DFT results

Experiment gives VO2 (P42/mnm) a density of 4.65 g/cm³ (C4 (rutile type)) and a = 4.555, c = 2.851 Å (rutile). r2SCAN predicts that rutile VO2 has a theoretical density of 4.702 g/cc, an average nearest-neighbor distance of 1.913 Å, a lattice constant a of 4.545 Å, a lattice parameter c of 2.836 Å and a minimum distance from V to any other atom of 1.913 Å. optB86b-vdW predicts that rhombohedral As1 Se2 (R-3m) has an electronic DOS in a window of about ±0.2 eV centered on the Fermi energy of 0.608 states/eV per atom. PET-MAD-S 1.6 (machine-learned potential) predicts that tetragonal C6 Si5 Sn1 (P-4m2) has a lowest optical-branch frequency at the BZ center (negative for an imaginary mode) of 127.6 cm⁻¹. PBEsol+DMFT gives a freestanding sheet of Mo1 S4 Sn1 (strained +0.8% along both in-plane axes) a largest long-lived d-shell local moment in the paramagnetic state of 0.068 Bohr magnetons and a max. d-shell μ_inst of 1.772 Bohr magnetons.